Simulation summary

N3ScTi2 (P-3m1) / r2SCAN+DMFT at 600 K with no U on the anions, paramagnetic, from the conductivity under 0.5 eV / plasma energy ħω_p from σ1(ω) below 0.5 eV in dynamical mean-field theory 5.81 eV
AlLaN2 (P212121) / DFT (PBEsol) / atomic volume 14 Å^3/atom
In2N2Sr (R-3m) / r2SCAN meta-GGA / ΔEf -0.5 eV atom⁻¹
Al5LaMg7 (Imm2) / r2SCAN, from the optical spectrum / ħω_p (Drude) 4.82 eV
BiSbTe3 (P21/m) / HSE06 hybrid DFT / calculated smallest direct gap 0.66 eV
3R-copper indium oxide, temperature: 300, grain: 50 / Boltzmann equation in PET-MAD, on a structure that the potential relaxed and DFT didn't / average lattice thermal conductivity at 300 K for a grain size of 50 nm (BTE, machine-learning potential) 8.35 W m-1 K-1
Cd3Zn5Br16 (C2), temperature: 300 / Boltzmann equation in r2SCAN+rVV10 / r2SCAN+vdW average phonon linewidth-to-frequency ratio at 300 K 3.9 % / wave-like tunneling fraction of the lattice thermal conductivity at 300 K from r2SCAN with van der Waals corrections 48 %
CrO8RbV3 (Cm), temperature: 300 / Boltzmann equation in the hybrid HSE06 (remark: without scattering by spins, k-mesh untested) / direction-averaged lattice thermal conductivity κ_lat at 300 K from the HSE06 phonon BTE 7.76 W m-1 K-1 / HSE06 Boltzmann-transport lattice thermal conductivity κl along the poorest-conducting direction at 300 K 4.29 W m-1 K-1 / highest-to-lowest directional ratio of lattice thermal conductivity κl at 300 K obtained by solving the BTE with HSE06 3.22
Hg2Ni3WO8 (P4332) / r2SCAN+U / density ρ 8.59 g/cc / energy above the lowest-energy combination of other phases 79 meV atom⁻¹
molybdenum ditelluride (P63/mmc) / HSE06+D3 / static dielectric constant ε0 18 [measured: static permittivity = 22.3 (2H, in the basal plane, infrared reflectivity)]
AlHo2 (Pnma), (112) slab / r2SCAN meta-GGA / electron work function 3.4 eV
2H-SiC (P63mc) / MPB, on r2SCAN+rVV10 with the gap of HSE06 / shortest wavelength with anomalous dispersion in a waveguide 479 nm
Ge6P6Pt4Sr (R-3), temperature: 300 / Boltzmann equation in PET-MAD, on a structure that the potential relaxed and DFT didn't / mean phonon thermal conductivity κph at 300 K from the Peierls-Boltzmann equation with a learned interatomic potential 13.88 W m-1 K-1 / κL along the highest-κL direction (BTE, MLIP, 300 K) 14.24 W m-1 K-1 / lattice contribution to the thermal conductivity at 300 K, minimized over direction (Boltzmann equation, ML interatomic potential) 13.70 W m-1 K-1 / lattice thermal conductivity anisotropy ratio κ_max/κ_min at 300 K (BTE, machine-learned potential) 1.04 / isotropic average of κl at 300 K in the absence of isotopic disorder (MLFF-based Boltzmann transport calculation) 14.15 W m-1 K-1 / MLIP-predicted mean relative line width of the phonon modes at 300 K from the Peierls-Boltzmann equation 0.41 %
alpha-aluminum fluoride, temperature: 300, grain: 20 / Boltzmann equation in PET-MAD, on a structure that the potential relaxed and DFT didn't / average lattice thermal conductivity at 300 K for a grain size of 20 nm (BTE, machine-learning potential) 11.26 W m-1 K-1
AlAs2InSeZn (Cm), temperature: 300, mass of: Al, mass: 69.7 / Boltzmann equation in r2SCAN, with Al's mass set to 69.7 / off-diagonal share of the phonon thermal conductivity at 300 K from r2SCAN Boltzmann transport with one atomic species assigned a different mass 0.67 % / relative weight of four-phonon processes in the scattering of heat-conducting phonons at 300 K after changing the mass of one atomic species (r2SCAN Boltzmann transport) 9.7 % / mean free path above which phonons carry half of the heat at 300 K (Boltzmann transport equation, r²SCAN, altered mass for one element) 162.3 nm / BTE-calculated LTC along the a axis at 300 K using r2SCAN with one element assigned a different mass 11.29 W m-1 K-1 / r2SCAN lattice thermal conductivity κ_lat in the b direction at 300 K from the Boltzmann transport equation with one element's mass altered 11.70 W m-1 K-1 / r²SCAN Boltzmann transport lattice thermal conductivity κ_lat along c at 300 K with an artificial mass for one element 9.41 W m-1 K-1
BaCu2GeO4 (I41/acd), (101) slab / r2SCAN+U (remark: perhaps lowered by a distortion) / specific surface energy 0.4 J m⁻²
As4BeMgSi2 (I-4), bands: hse06, direction: fastest, kelvin: 300, field: 100, length: 50, height: 0.01 / ensemble Monte Carlo (on r2SCAN's valleys corrected by HSE06, with an input set by hand) (remark: with an input chosen by hand) / electron mobility parallel to the electric field (Monte Carlo) 260 cm2/V·s
Ba2P2Zn (Ibam) / r2SCAN meta-GGA / net spin moment 0.0 μB per atom
LaGdCuTiO6 (P1) / r2SCAN+U / B0 146 GPa
AlBe2O6V (C2), temperature: 300, grain: 20 / Boltzmann equation in the hybrid HSE06 / direction-averaged lattice thermal conductivity κ_lat at 300 K from the HSE06 phonon BTE 18.85 W m-1 K-1 / HSE06 Boltzmann-transport lattice thermal conductivity κl along the poorest-conducting direction at 300 K 16.48 W m-1 K-1 / highest-to-lowest directional ratio of lattice thermal conductivity κl at 300 K obtained by solving the BTE with HSE06 1.39 / avg. phonon linewidth/frequency (300 K, BTE, HSE06) 1.20 % / ratio of coherences' conductivity κC to total lattice thermal conductivity at 300 K (Boltzmann equation, HSE06) 2.18 % / isotropically averaged κph for 20 nm grains at 300 K at the HSE06 level 5.9 W m-1 K-1
LiGaSi2As4 (I-42m) / HSE06 hybrid DFT / net spin moment 0.0 μB per atom
alpha-Sr2VO4 (I4/mmm), (001) surface / r2SCAN meta-GGA / electron work function 2.0 eV
Ba2O16Te7 (Cm) / r2SCAN meta-GGA / calculated electronic band gap 3.3 eV
CrNaNiO8P2 (Cm) / r2SCAN+U / shear modulus 54 GPa / modulus of elasticity 136 GPa